DFT results

When Ni₆AlSn (Fm3̄m) is calculated with r2SCAN, the mean atomic volume is 11.8 Å³/atom.
When Fe₅Ni₂ (R3̄m) is calculated with r2SCAN, the enthalpy of formation is -0.03 eV per atom.
We ran r2SCAN+rVV10 on a LiMgSbO₄(001) slab (P4₁22) and found that its surface energy is 1.26 J m⁻².
We ran r2SCAN+rVV10 on a Be(OH)₂(101) slab (P2₁2₁2₁) and found that its ionisation energy is 6.74 eV.
We ran r2SCAN on Cu₂ZnSiSe₃S (P1) and found that its ρ is 5.01 g/cm³, its decomposition energy ΔEd (compound minus competing phases) is 5 meV per atom and its E_coh per atom is 3.59 eV per atom.
When Na₂MgBr₄ (Cmmm) is calculated with r2SCAN, the ρ is 3.24 g/cm³, the decomposition energy ΔEd (compound minus competing phases) is 5 meV per atom and the E_coh per atom is 3.08 eV per atom.
We ran r2SCAN+D4 on C14S4F8 (P21/c) and found that its elastic shear modulus is 4 GPa and its Young's modulus E is 11 GPa.
We ran r2SCAN+rVV10 on a BiTeSe₄(011) slab (P2/m) and found that its work function is 5.09 eV.
We ran diffusion Monte Carlo on cohesion (with LDA's fixed nodes, against r2SCAN) on rutile MgF₂ and found that its DMC correction to the cohesive energy is -0.04 eV per atom.
When the (010) surface of LiBH3 (C2/m) is calculated with r2SCAN, the surface energy is 0.21 J m⁻².
We ran r2SCAN on cubic Ti₂C and found that its net magnetic moment μ is 0.00 μB per atom.
When LaCo₂Ga₅ (Immm) is calculated with r2SCAN, the mean atomic volume is 16.8 Å³/atom.
We ran r2SCAN on a CsCl-type ScIr(211) slab and found that its work function is 3.49 eV.
When K8Sb2Se (Immm) is calculated with r2SCAN, the enthalpy of formation is -0.74 eV per atom.
When MnFe₅ (P4/mmm) (double counting: fixed, bands: pbesol, kelvin: 600) is calculated with PBEsol+DMFT at 600 K with a fixed double counting, the magnetic-ion share of the DMFT DOS at the gap edge where that share is smaller (0 if gapless or if a wide band sets the gap) is 0.00 %.
When a chalcopyrite ZnGeSb₂(213) slab is calculated with r2SCAN+rVV10 (remark: may be polar), the surface energy is 0.77 J m⁻².
When K₂Pb₂Se₃ (C2/c) is calculated with HSE06, the calculated Eg^dir is 2.02 eV.
When Zn₃MnS₄ (P3m1) is calculated with HSE06, the net magnetic moment μ is 0.00 μB per atom.
We ran r2SCAN on a BiAl(BO₃)₂(111̄) slab (C2) and found that its surface energy is 0.77 J m⁻².
We ran vdW-DF-cx on CaInSb (Cmcm) and found that its ρ is 5.05 g/cm³, its decomposition energy ΔEd (compound minus competing phases) is 32 meV per atom and its Fermi-level density of states is 0.11 per eV per atom.
When chalcopyrite MgSiAs₂ is calculated with r2SCAN+rVV10, the mean atomic volume is 23.2 Å³/atom.
When TiSn7O16 (Immm) is calculated with r2SCAN, the elastic shear modulus is 100 GPa and the Young's modulus E is 259 GPa.
When a NaFe₂GeN(112) slab (Cmcm) is calculated with r2SCAN, the work function is 4.02 eV.
When Li₂MgSi (P4̄3m) is calculated with r2SCAN, the enthalpy of formation is -0.27 eV per atom.